## Ru(0001), with a quarter layer of O in hcp hollows (2×2), surface Ru atom (bonded to O and 9 Ru, and to O of the adsorbate; 1.1 Å below the adsorbate-free surface's top heavy atom) beside the adsorbed product of the step MeOH → OMe* + H* (MeOH dissociates at a bond to H), coverage 0.99 per nm²
r2SCAN ΔSCF on r2SCAN+rVV10 geometries results
remark: the product may have lower forms
Ru 3d5/2 binding energy (referenced to the Fermi level, calibrated to one measured line): 280.27 eV
Ru 3d5/2 CLS relative to the substrate component: 0.27 eV
initial-state term of ΔEB(Ru 3d5/2) relative to the substrate line: 0.33 eV
relaxation contribution to the Ru 3d5/2 chemical shift with respect to the substrate peak: -0.06 eV